Simulation summary

[RPBE-D3//r²SCAN+rVV10] BCl3 adsorbed on fluorinated β-Ga2O3(010) with 2.9 terminal and 8.7 bridging F per nm², undissociated, 0.73 molecules/nm² (remark: not checked against measurements; the surface is metastable, as it has a lower form): adsorption energy (negative if bound) = -0.92 eV
[HSE06 (partly with r²SCAN force constants) + T-matrix and Boltzmann transport] MgO [Fm-3m], Cd on Mg's site, neutral, 1e20 defects/cm³ (remark: the same calculation in r2SCAN missed its lab check): lattice thermal conductivity at 200 K = 59.3 W/(m K), lattice thermal conductivity at 400 K = 31.9 W/(m K), lattice thermal conductivity at 600 K = 21.0 W/(m K)
[r2SCAN] Al-terminated θ-CuAl2(110) with one adsorbed O atom per cell, cut with its top layer 1.35 Å above the next (Al) layer, termination variant 1, 163 Å² surface cell (remark: not checked against measurements): fraction of reflected electrons that keep their in-plane wavevector = 0.81, fraction of electrons reflected into another band = 0.23
[r2SCAN] Ta (tantalum metal) [Im-3m], under equibiaxial tensile strain in the (110) plane, relaxed along the normal: strain energy (at 0.8% biaxial strain) = 1.9 meV/atom, strain energy (at 2% biaxial strain) = 11.9 meV/atom, strain energy (at 4% biaxial strain) = 43.0 meV/atom, strain energy (at 6% biaxial strain) = 83.9 meV/atom
[PBEsol] HfSi2 (hafnium disilicide) [Cmcm], Si_i (remark: not checked against measurements): effective formation energy (stoichiometric crystal at 300 °C) = 3.49 eV
[r²SCAN+rVV10] amorphous Al2O3 with no terminating surface groups, RuO4 adsorbed, supercell area of 1.11 nm² (remark: one patch of a glass that a learned potential made): change in the cell's dipole moment on adsorption (positive if its positive end points outward) = 0.02 e Å, zero-point correction to the adsorption energy = 0.05 eV, harmonic entropy of adsorption (250 °C, 1 bar) = -181 J/(mol K)
[ωB97X-D3(BJ)] gaseous Hf(CH3O)3(SiH3): dipole moment = 4.14 D
[transition-state theory on rev-vdW-DF2//r²SCAN+rVV10] bare Si0.75Ge0.25(001)-2×1 surface, epitaxially strained to silicon (−1.0%), reaction PH3(g) → PH2* + H* (dissociative adsorption) at the two atoms of one dimer (bare Si and bare Si), surface supercell of 2.36 nm² (remark: r2SCAN+rVV10 missed its lab check on barriers; one random arrangement of the alloy): log10 of the rate of crossing the barrier in s⁻¹ (from the gas at 1 Torr, per free site, 400 °C) = 4.6, log10 of the rate of crossing the barrier in s⁻¹ (from the gas at 1 Torr, per free site, 600 °C) = 4.1, log10 of the rate of crossing the barrier in s⁻¹ (from the gas at 1 Torr, per free site, 800 °C) = 3.9, log10 of the rate of crossing the barrier in s⁻¹ (from the gas at 1 Torr, per free site, 1000 °C) = 3.7, log10 of the rate constant of crossing the barrier in s⁻¹ (from the adsorbed state, 400 °C) = 6.7, log10 of the rate constant of crossing the barrier in s⁻¹ (from the adsorbed state, 600 °C) = 8.1
[r²SCAN on r²SCAN+rVV10 geometries] a-SiO2 functionalized with OH at 4.1 groups/nm², intact adsorbed SiH3(NiPr2), coverage = 0.69/nm2 (remark: one small patch, and a learned potential made the glass; the surface is metastable, as it has a lower form; at best metastable, as a reacted form is lower): shift of the vacuum level by the adsorbate (relative to the adsorbate-free surface) = -0.58 eV
[ωB97X-D3(BJ)] gaseous AsCl2(NEtMe)⁺, doublet, cation of: dichloro(ethylmethylamino)arsine (remark: the ion is at best metastable): As-Cl distance (center to ligand) = 2.129 Å, As-N distance = 1.968 Å, Cl-As-Cl angle = 101 degrees, smallest Cl-As-N angle = 93 degrees, largest Cl-As-N angle = 94 degrees
[r2SCAN] c-Si (Fd-3m) at a substitutional Te doping level of 3.9×10²⁰ cm⁻³ (atomic fraction 0.781%), periodic charge-neutral doping, pristine r2SCAN lattice constants (remark: the same calculation in HSE06 missed its lab check): change from spin-orbit coupling in the optical effective mass (undoped host with as many electrons in rigid bands) = 0.0 %
[ωB97M-V/SMD//B3LYP-D4] first transition state in the aqueous cleavage of the Si-O bond of Si(OH)3-OH by acid hydrolysis with H3O⁺, 3 further explicit waters, etchant at 1 mol/L, associative path; at this point: Si-O forms and H transfer: Si-O Wiberg bond order (bond to the leaving group) = 0.52, intrinsic atomic orbital charge on the central Si = 1.90 e, intrinsic atomic orbital charge on the leaving O = -0.78 e, Si-O Wiberg bond order (forming bond) = 0.33
[r²SCAN+rVV10] one Pd atom on free-standing monolayer h-BN with a four-atom hole (one N and its three neighbours) (remark: this method missed its lab check; the top is a crossing of two electronic states): energy relative to the free atom (at the transition state for passing through) = -6.29 eV, energy relative to bulk Pd (at the transition state for passing through) = -1.85 eV, energy relative to an adatom on the pristine sheet (at the transition state for passing through) = -5.00 eV
[HSE06-D3//r²SCAN+rVV10] HBr adsorbed on amorphous InGaZnO4 with 6.9 OH per nm², coverage 0.86 per nm², reacted: split into Br (on Ga) and H (on O), 1 Br-H bond opened (remark: not checked against measurements; one small patch, and a learned potential made the glass; the surface is metastable, as it has a lower form; other products may be lower): reactive adsorption energy from the gas (negative if exothermic) = -2.07 eV
[ωB97X-D3(BJ)] gaseous IF5⁻, doublet, anion of: iodine pentafluoride: shortest I-F distance (center to ligand) = 1.980 Å, longest I-F distance (center to ligand) = 2.209 Å, smallest F-I-F angle = 88 degrees, largest F-I-F angle = 180 degrees
[ωB97M-V/C-PCM//B3LYP-D4 with no outer waters and a literature proton hydration energy] aqueous half-reaction [Cu(C2F3O2)(H2O)5]⁺ + e⁻ ⇌ [Cu(C2F3O2)(H2O)3] + 2 H2O, ligand, in any protonation state: trifluoroacetate (remark: the same calculation in ωB97M-V/SMD missed its lab check): standard reduction potential vs SHE = 0.61 V
[ωB97M-V//PBE0-D3(BJ)] gas-phase reaction Ti(OMe)3(OEt) → Ti(OH)(OMe)3 + C2H4 (remark: not checked against measurements): reaction enthalpy at 298 K = 63.1 kJ/mol, Gibbs energy of reaction at 298 K and 1 bar = 14 kJ/mol, Gibbs energy of reaction at 500 K and 1 bar = -22 kJ/mol, Gibbs energy of reaction at 700 K and 1 bar = -59 kJ/mol
[binary-encounter-Bethe (BEB) theory on Hartree-Fock orbitals with an ωB97M-V threshold] gaseous RhI2, name: rhodium diiodide (remark: not checked against measurements; Hartree-Fock's electronic state may differ from DFT's; a ground state's spin is unsure): peak total electron-impact ionization cross section = 14.8 Å², electron energy at the peak of the ionization cross section = 57 eV
[RPBE] substitutional Ag (Si site) at the (110) twin boundary of NiSi in the MnP structure, GB solute coverage = 1.47 atoms nm⁻² (remark: not checked against measurements): segregation energy from the same sort of site in bulk NiSi (negative if bound) (most stable site) = -0.49 eV
[rev-vdW-DF2] As substituting for one Si atom at a depth of 0.4 Å in Si-terminated NbSi2(10-12) (remark: this method missed its lab check on pure metals): substitution energy (As taken from gaseous AsH3 minus 3/2 H2, Si returned to solid Si) = -1.65 eV, segregation energy (from the like site 4.1 Å deep, negative if this site is favored) = -1.08 eV
[PBE0-D3(BJ)] gas-phase reaction [B(NHtBu)3]2 → 2 B(NHtBu)3 (remark: not checked against measurements; a species has a lower, rearranged form; the dimer is a loose pair): dissociation enthalpy at 298 K = 30.4 kJ/mol, reaction entropy at 298 K and 1 bar = 202 J/(mol K)
[rev-vdW-DF2//r²SCAN+rVV10] SiH4 adsorbed on silicon (100)-(2×1) terminated with one Cl per dimer atom, undissociated, 0.85 molecules/nm² (remark: not checked against measurements): adsorption energy (negative if bound) = -0.13 eV
[HSE06 on r²SCAN geometries] amorphous 5:1:6 indium-gallium-zinc oxide, Zn atom (bonded to 5 O; to 4 O without the defect; 2.36 Å from the defect) at interstitial H (charge -1; as a hydroxyl; nearest metals Zn at 2.3 Å, Zn at 2.4 Å, Zn at 2.8 Å, Zn at 2.8 Å and In at 2.8 Å) (remark: such values missed their lab check; a learned potential made the glass; it may ionize in a larger cell; metals trap two of the electrons, and in HSE06 such forms are almost never as stable as charge +1; includes a lasting rearrangement of the glass): quadrupole coupling C_Q of ⁶⁷Zn = -10.2 MHz
[optB88-vdW//rev-vdW-DF2] splitting of chemisorbed CH3Br into adsorbed CH3 and a bromine adatom on Si-terminated TaSi2(10-12) (remark: the same calculation in rev-vdW-DF2 missed its lab check): activation barrier from the adsorbed reactant = 0.84 eV, energy of the transition state relative to the gas-phase reactant = 0.38 eV